Fe3V2S4 in Cm, no. 8; vdW-DF-cx; theoretical Eg: 0.00 eV
Ba3OS2 in P-3m1, no. 164; AK13; theoretical width of the largest electronic gap close to EF: 3.745 eV; theoretical E_gap (HOMO-LUMO): 3.745 eV
stannite Cu2HgSiTe4 in I-42m, Bi substituting for Hg, 1 in 5; r2SCAN+D3(BJ); net spin magnetic moment per cell: 1 μB; highest spin magnetic moment among all atomic sites: 0.212 μB
AlAgNiTi3 in I4/mmm, no. 139; HSE; density of states within about 0.4 eV of the Fermi energy: 0.713 states/eV per atom